r²SCAN+rVV10 predicts that the reaction [C2H3O2]* + RuCpEt(CO)2 → [C2H3O2]Ru(C5H5)Et(CO)* + CO (RuCpEt(CO)2 = dicarbonyl(cyclopentadienyl)(ethyl)ruthenium) at a full inhibitor layer of acetic acid (bound by AcOH + OH* → C2H3O2* + H2O; 3.4 per nm²) on a-SiO₂ slab with 4.1 surface OH per nm² (surface cell area 1.45 nm²) (remark: an unconfirmed saddle; one patch of a glass that a learned potential made; the slab has a lower form) has a reacting Ru-O distance at the transition state of 2.18 Å and a reacting Ru-C distance at the transition state of 2.37 Å.